Computed values

WC run on L10 PtNi(110), 5.7 Å thick finished: average DOS within approximately ±0.2 eV of the Fermi level = 1.698 states/eV per atom, spin polarization near the Fermi level = -44.20 %, largest local spin magnetic moment μ_spin = 0.836 μ_B
DFT (PBE) run on NiCoGeSi(010) in Pmc2₁, 5.8 Å thick finished: average DOS within approximately ±0.2 eV of the Fermi level = 0.458 states/eV per atom
DFT (PBEsol) run on CsCl-type RuSc finished: average DOS within approximately ±0.2 eV of the Fermi level = 0.986 states/eV per atom
DFT (PBEsol) run on L10 CuAu finished: average DOS within approximately ±0.2 eV of the Fermi level = 0.298 states/eV per atom, ⟨v_F⟩ = 9.281 10⁵ m/s
AM05 run on δ′-Ti2N in I41/amd, (100) surface, 8.2 Å film finished: average DOS within approximately ±0.2 eV of the Fermi level = 0.622 states/eV per atom
DFT (PBE) run on IrTiSi₂(010) in P2₁/m, 4.0 Å thick finished: average DOS within approximately ±0.2 eV of the Fermi level = 0.560 states/eV per atom
DFT-LDA run on SnPt, slab cut parallel to the (101̄0) plane, t ≈ 7 Å, outermost Sn atoms replaced with In finished: average DOS within approximately ±0.2 eV of the Fermi level = 0.393 states/eV per atom
DFT (PBEsol) run on Ni₂AsBi(112̄0) in P6̄m2, 3.8 Å thick finished: average DOS within approximately ±0.2 eV of the Fermi level = 0.590 states/eV per atom